compound	space group	system	theory	remark	density of states within about 0.2 eV of the Fermi energy [states/eV per atom]
Sc₂RuBi (110) surface	P4/mmm	d_slab = 6.9 Å	DFT-LDA	doubtful	0.775